Within HSE06, Nb₄Au (space group I4/m) is found to have a V/N of 17.8 Å³ per atom. Within SevenNet-l3i5 (machine-learned potential), MoCu₂Au₂ (space group P3̄m1) (fixed MoPd₂Au₂ cell) (remark: without LO-TO splitting) is found to have a highest optical phonon frequency at Γ of 209 cm-1. Hf2TaNbGe2 (space group P-4m2) was studied in PET-MAD-S 1.6 (machine-learned potential), where its C11 equals 156.3 GPa, its C12 equals 198.3 GPa, its C13 equals 67.59 GPa, its C33 equals 319.7 GPa and its C44 equals 68.03 GPa. Within r2SCAN, Sc₃TiZn₄ (space group P4/mmm) (remark: doubtful) is found to have a λ of 0.319. CdHg₂SSe₂ (space group Cmc2₁) was studied in PET-OMat-S (machine-learned potential), where its ΔEf equals -0.32 eV atom⁻¹. Within r2SCAN, RuIr3 (space group Cmmm) is found to have a λ of 0.465 and a conduction-electron mean free path at room temperature of 7.376 nm. Within HSE06, Ga₃AlPAs₃ (space group Amm2) (+0.75% (001) biaxial strain) is found to have a V/N of 22.5 Å³ per atom. CaCrO4 (space group I41/amd) (at 2.5 GPa) was studied in PET-OMAD-S (machine-learned potential), where its C44 equals 33.20 GPa, its isotropic Poisson ratio (VRH) equals 0.343, its speed of sound (longitudinal, polycrystalline) equals 6.303 km s⁻¹, its polycrystalline transverse sound velocity equals 3.085 km s⁻¹ and its θD from the mean sound velocity equals 438.0 K. Within HSE06, Lu₂Hf₂O₇ (space group C2/m) is found to have a computed min. direct gap of 5.992 eV. MgPd5 (space group Cmmm) (at 1.5 GPa) was studied in PBEsol, where its V/N equals 14.6 Å³ per atom. Zr₃V₃N₄ (space group R32) was studied in PBEsol, where its ΔEf equals -1.27 eV atom⁻¹. Within r2SCAN, Fe₈B₃C (space group P422) is found to have a net magnetic moment μ of 1.53 μB/atom. Within PBEsol, ScNiRhSi₂ (space group I4̄m2) is found to have a V/N of 14.3 Å³ per atom. PbSnSSe (space group P2/m) was studied in HSE06, where its ΔEf equals -0.46 eV atom⁻¹. ScTi₂N₃ (space group P3̄m1) (fixed ScHf₂N₃ cell) was studied in AM05, where its computed Eg equals 0.00 eV. Within PBEsol, Al₃P₂As (space group I4̄m2) (+0.5% (110) biaxial strain) is found to have a strain perpendicular to the (110) plane of -0.516 %.